First-principles data

PBE run on CuRh [#123] finished: speed of sound (shear waves, polycrystal) = 2.284 km s⁻¹, Debye temperature from elastic wave velocities = 323.3 K
PBEsol run on YScAlN3 [#156], -1% biaxial strain in the (0001) plane finished: speed of sound (shear waves, polycrystal) = 5.081 km s⁻¹, Debye temperature from elastic wave velocities = 753.5 K
PBEsol run on InAl2P2As [#119] finished: speed of sound (shear waves, polycrystal) = 3.233 km s⁻¹, Debye temperature from elastic wave velocities = 378.1 K
EAM (force field) run on Ag3Pb [#221] finished: speed of sound (shear waves, polycrystal) = 1.265 km s⁻¹, Debye temperature from elastic wave velocities = 156.2 K
PBEsol run on ScAlN2 [P-4m2], +1% biaxial strain in the (001) plane finished: speed of sound (shear waves, polycrystal) = 4.197 km s⁻¹, Debye temperature from elastic wave velocities = 606.8 K
PBEsol run on ordered Na0.5Li1.5S [#224] finished: speed of sound (shear waves, polycrystal) = 3.477 km s⁻¹, Debye temperature from elastic wave velocities = 443.9 K
PBEsol run on GaAlP2 [I-42d] finished: speed of sound (shear waves, polycrystal) = 3.890 km s⁻¹, Debye temperature from elastic wave velocities = 471.9 K
PET-OMAD-S (machine-learned potential) run on ordered Mg2Sn0.25Ge0.75 [#221] finished: speed of sound (shear waves, polycrystal) = 3.107 km s⁻¹, Debye temperature from elastic wave velocities = 363.1 K
PET-OMAD-S (machine-learned potential) run on ordered Hf0.5Ti0.5B2 [#47] finished: speed of sound (shear waves, polycrystal) = 5.209 km s⁻¹, Debye temperature from elastic wave velocities = 814.7 K
PBEsol run on Ru2AlSi [#123] finished: speed of sound (shear waves, polycrystal) = 4.016 km s⁻¹, Debye temperature from elastic wave velocities = 572.0 K
PET-OMAD-S (machine-learned potential) run on Sr3PbSe4 [#221] finished: speed of sound (shear waves, polycrystal) = 2.137 km s⁻¹, Debye temperature from elastic wave velocities = 228.9 K
PET-OMAD-S (machine-learned potential) run on Be2ZnCu3 [#164] finished: speed of sound (shear waves, polycrystal) = 2.735 km s⁻¹, Debye temperature from elastic wave velocities = 416.2 K
PBEsol run on Ge2SiC [#115], -3% uniaxial strain along [001] finished: speed of sound (shear waves, polycrystal) = 3.950 km s⁻¹, Debye temperature from elastic wave velocities = 516.7 K
PBE run on TaNb2B6 [#166] finished: speed of sound (shear waves, polycrystal) = 4.925 km s⁻¹, Debye temperature from elastic wave velocities = 772.7 K
PBEsol run on Ba3PbF8 [Pm-3m] finished: speed of sound (shear waves, polycrystal) = 2.096 km s⁻¹, Debye temperature from elastic wave velocities = 263.9 K
PBEsol run on zinc-blende gallium antimonide [#216], +0.75% biaxial strain in the (110) plane finished: speed of sound (shear waves, polycrystal) = 2.352 km s⁻¹, Debye temperature from elastic wave velocities = 253.4 K [experiment: unstrained GaSb (F-43m): transverse speed of sound = 2.52 km/s, Debye temperature = 266 K]
PBEsol run on CaGe [#63] finished: speed of sound (shear waves, polycrystal) = 3.074 km s⁻¹, Debye temperature from elastic wave velocities = 350.4 K
PBE run on BaPb3Se4 [Pm-3m] finished: speed of sound (shear waves, polycrystal) = 1.814 km s⁻¹, Debye temperature from elastic wave velocities = 189.6 K
PET-OMAD-S (machine-learned potential) run on Ta3NbRu4Sb4 [#215] finished: speed of sound (shear waves, polycrystal) = 2.314 km s⁻¹, Debye temperature from elastic wave velocities = 289.8 K
PET-OMAD-S (machine-learned potential) run on Ba3Al3SiGe2H3 [#146] finished: speed of sound (shear waves, polycrystal) = 2.833 km s⁻¹, Debye temperature from elastic wave velocities = 339.4 K
PBEsol run on ordered In0.5Ga0.5N [#156] finished: speed of sound (shear waves, polycrystal) = 3.285 km s⁻¹, Debye temperature from elastic wave velocities = 460.5 K
PET-OMAD-S (machine-learned potential) run on ordered MgTe0.25Se0.75 [#8] finished: speed of sound (shear waves, polycrystal) = 1.909 km s⁻¹, Debye temperature from elastic wave velocities = 211.4 K